DFT results

compound; space group; system; method; remark; E_f [eV]
Pt7ScCa2P3; I-4m2, #119; neutral Sc_i, 26 atoms per supercell, pure elements as reference; r2SCAN; -; -0.1
AgAuPdSc; I-4m2, #119; neutral H_i, 32 atoms per supercell, pure elements as reference; PBEsol; -; 0.0
Mo2WTaN4; C2, #5; neutral W_Mo (site 2 of 2), 24 atoms per supercell, pure elements as reference; SOGGA; doubtful: it includes the strain energy of another functional's geometry; 0.4
GaV8C4; P-1, #2; neutral Ga_V (site 1 of 4), 26 atoms per supercell, pure elements as reference; LDA; doubtful: it includes the strain energy of another functional's geometry; 2.5
WNb5C2N4; Imm2, #44; neutral Va_Nb (site 3 of 3), 24 atoms per supercell, pure elements as reference; PET-OMat-S (machine-learned potential); -; 5.0
MnAsSe4; -; neutral Se_As in a sheet, 36 atoms per supercell, pure elements as reference; r2SCAN; -; 0.8
CdBeSSe; P3m1, #156; neutral Va_S, 36 atoms per supercell, pure elements as reference; mBEEF; doubtful: it includes the strain energy of another functional's geometry; 3.1
YPdGa2Al4; P4/mmm; neutral Pd vacancy, 32-atom cell, from the pure elements; WC; doubtful: it includes the strain energy of another functional's geometry; 3.0
Ga4InP2As3; I-4m2, #119; neutral P_Ga (next to 4 As), 50 atoms per supercell, pure elements as reference; HSE06; doubtful: it includes the strain energy of another functional's geometry; 3.1
Zn3Sc2Si; Fmmm, #69; neutral Va_Zn (site 1 of 2), 36 atoms per supercell, pure elements as reference; r2SCAN; -; 1.4
Ga3PAsSb; P-4m2, #115; neutral P_As, 24 atoms per supercell, pure elements as reference; PET-OMAD-S (machine-learned potential); -; -0.1
Sc3Te4; Pbam; neutral Sc vacancy (site 2 of 2), 28-atom cell, Sc-rich; LDA; doubtful: it includes the strain energy of another functional's geometry; 2.5
Mo3WSe8; Imm2, #44; neutral Mo_i, 24 atoms per supercell, pure elements as reference; r2SCAN; doubtful: it includes the strain energy of another functional's geometry; 3.4
InCaO2Cl; C2/m, #12; neutral Va_Cl, 30 atoms per supercell, pure elements as reference; r2SCAN; -; 4.5
AlAg7; P4/mmm, #123; neutral Va_Al, 32-atom host supercell, Ag-rich regime; PET-OMat-S (machine-learned potential); -; 0.6
CrY3BeS7; P6_3, #173; neutral Va_S (site 3 of 3), 24 atoms per supercell, pure elements as reference; PBEsol; "not the ground state; doubtful"; 3.0
Pt9NiSi5; I-4m2; neutral H interstitial, 30-atom cell, from the pure elements; HSE06; doubtful: it includes the strain energy of another functional's geometry; 1.4
Zn7S4Te3; R3m, #160; neutral Va_Zn (site 3 of 7), 42 atoms per supercell, pure elements as reference; HSE06; doubtful: it includes the strain energy of another functional's geometry; 4.6
Ga7NP2As4; P1, #1; neutral Va_Ga (site 3 of 7), 28 atoms per supercell, pure elements as reference; HSE06; doubtful: it includes the strain energy of another functional's geometry; 4.2
Rh5TiAs; P4/mmm, #123; neutral Va_As, 28 atoms per supercell, pure elements as reference; r2SCAN; -; 4.0
Zn2CdS3; Cm, #8; neutral Va_Zn (site 4 of 4), 36 atoms per supercell, pure elements as reference; PBEsol; -; 4.0
RhZr6As2; P31m, #157; neutral Va_Zr (14-fold site), 27 atoms per supercell, pure elements as reference; MACE-MPA-0 (machine-learned potential); -; 1.8
Pd4RuTi3; P4/mmm, #123; neutral Va_Ti (14-fold site), 32 atoms per supercell, pure elements as reference; SOGGA; doubtful: it includes the strain energy of another functional's geometry; 3.9
Sn6CuAu3Ni2; P-3m1, #164; neutral Au_Sn (site 3 of 3), 36 atoms per supercell, pure elements as reference; HSE06; doubtful: it includes the strain energy of another functional's geometry; 0.9
MoSi5C6; P3m1; neutral Si vacancy (site 4 of 5), 48-atom cell, from the pure elements; SCAN+rVV10; doubtful: it includes the strain energy of another functional's geometry; 6.8
AlGa2NP2; Cm, #8; neutral Al_P (site 2 of 4), 36 atoms per supercell, pure elements as reference; HSE06; doubtful: it includes the strain energy of another functional's geometry; 2.4
HfSeTe; Cm; neutral Hf vacancy (next to 4 Se and 2 Te), 27-atom cell, from the pure elements; optB88-vdW; doubtful: it includes the strain energy of another functional's geometry; 5.5
InGaS2; I4/mcm; neutral Ga vacancy, 32-atom cell, from the pure elements; PET-OMat-S (machine-learned potential); -; 3.1
Co12Nb2P7; P-6, #174; neutral Co_P (next to 9 Co), 42 atoms per supercell, pure elements as reference; MACE-MPA-0 (machine-learned potential); -; 2.8
Cu2K3RbAs2; Pm, #6; neutral Va_Rb, 32 atoms per supercell, pure elements as reference; r2SCAN+D4; -; 1.2
AlGa3Mg2O8; C2/m, #12; neutral Va_O (next to 1 Al, 1 Ga and 2 Mg), 28 atoms per supercell, pure elements as reference; PBEsol; -; 5.1
Co7Al; Fm-3m; neutral Al-on-Co antisite (next to 12 Co), 32-atom cell, Al-rich; r2SCAN; -; -1.0